DFT results

Formula; Case; Theory; Remark; C_Q (e²qQ/h) of ¹¹⁵In [MHz]; ηQ
amorphous InGaZnO4; "In atom (bonded to 5 O; 3.17 Å from the defect) at an O vacancy holding one H (charge -1; as H on metal; the missing O was bonded to 1 In, 1 Ga and 1 Zn; nearest metals Zn at 2.0 Å, In at 2.1 Å, Ga at 2.2 Å, Ga at 2.6 Å and Ga at 2.9 Å)"; DFT-r2SCAN; "such values missed their lab check, which had only other elements; a learned potential made the glass; it may ionize in a larger cell; metals trap two of the electrons, and in HSE06 such forms are almost never as stable as charge +1"; 263; 0.24